DFT results

LDA run on MgAgF4 (space group P21/c), (001) face, 10.8 Å film finished: surface energy per unit area = 0.9 J m⁻²
rVV10 run on HfZr2Se3Te3 (space group P3m1), neutral Zr vacancy (next to 3 Se and 3 Te), 36-atom cell finished: DOS within ~0.4 eV of EF = 0.311 states/eV per atom
vdW-DF3-opt2 run on ZrPdSn (space group Pnma), (010) face, 4.5 Å film (remark: doubtful: it includes the strain energy of another functional's geometry) finished: surface energy per unit area = 1.4 J m⁻²
HSE06 run on HgGa4As4S (space group R3m), (11-20) face, 6.0 Å film finished: computed band-gap energy = 1.3 eV
PET-MAD-S 1.6 (machine-learned potential) run on Y6Ge2As3Se (space group P-1), neutral As-on-Ge antisite, 36-atom cell, from the pure elements finished: ΔEf = -2.1 eV
PBEsol run on Ti3InN (space group C2/m), (100) surface, 17.7 Å film finished: surface energy per unit area = 1.8 J m⁻²
PBEsol run on Mg4YAg (space group Pmma), (001) surface, 22.9 Å film finished: computed band-gap energy = 0.0 eV
HSE06 run on Ti3AsSe3 (space group P63/m) finished: computed band-gap energy = 0.0 eV
vdW-DF2 run on TiMoSi (space group Pnma) finished: DOS within ~0.4 eV of EF = 0.544 states/eV per atom
PBEsol run on La2Co2Ge2N (space group C2/m), (010) surface, 7.9 Å film finished: surface energy per unit area = 1.6 J m⁻²
PBEsol run on Al4PAsSb2 (space group I-4), neutral Sb vacancy (site 2 of 2), 40-atom cell, from the pure elements finished: ΔEf = 3.6 eV
HSE06 run on TaNb4Mo5 (space group P4/mmm), (110) surface, 4.5 Å film finished: work function Φ = 4.4 eV
r2SCAN+rVV10 run on Ti3Co5B2 (space group P4/mbm), neutral Ti vacancy (8-fold site), 40-atom cell, from the pure elements (remark: doubtful) finished: ΔEf = 3.4 eV
r2SCAN+D3(BJ)-ATM run on ZrTiAg (space group P4/nmm), (110) surface, 9.8 Å film finished: DOS within ~0.2 eV of EF = 1.189 states/eV per atom
r2SCAN+D4 run on Au3Al2 (space group R-3m), (10-11) face, 10.5 Å film finished: DOS within ~0.2 eV of EF = 0.354 states/eV per atom
SevenNet-l3i5 (machine-learned potential) run on Ti2GaC (space group R-3m), neutral titanium antisite on the gallium site, 28-atom cell, from the pure elements finished: ΔEf = 1.2 eV